First-principles data

Q: What does r2SCAN+rVV10 give for the reaction B(C2H5)3(g) → B(C2H5)2* + C2H5* (dissociative adsorption; B(C2H5)2 goes to the N rest atom and C2H5 to the Ga adatom) at an adatom and the nearest rest atom (bare Ga and bare N) on clean Ga-adatom GaN(0001̄)-(2×2) surface (periodic surface cell, 1.05 nm²)?
A: The transition-state interatomic distance of the B–N bond made in the reaction is 1.65 Å, the transition-state interatomic distance of the C–Ga bond made in the reaction is 2.27 Å, the R(B-C) in the transition-state geometry, bond broken is 1.94 Å and the ν_i(TS), lower bound is 469 cm^-1.